DFT results

Formula & Symmetry & Functional & Energy of formation [eV per atom] \\
\hline
SbO(PO4) & C2/c & r2SCAN+rVV10 & -1.99 \\
AgZn₂GaS₄ & I4̄, No. 82 & r²SCAN & -0.79 \\
PdAl₃₁Bi₁₆Sb₁₆ & C2, No. 5 & r2SCAN+rVV10 & -0.08 \\
VNi & I4₁/amd, No. 141 & r²SCAN & -0.11 \\
Tl4PbTe3 & I4/mcm & r2SCANh & -0.43 \\
PdAg₇ & Fm3̄m, No. 225 & r2SCAN+rVV10 & -0.04 \\
(C5H9N4)(CH3O3S)·H2O & P-1 & r2SCAN+rVV10 & -0.48 \\
Zr₃PtC & Pnma, No. 62 & r2SCAN+rVV10 & -0.94 \\